Simulation summary

LaCu6 in P21/c | DFT-r2SCAN | mean Bader basin volume (La) 20.0 Å³ | mean Bader basin volume (Cu) 14.1 Å³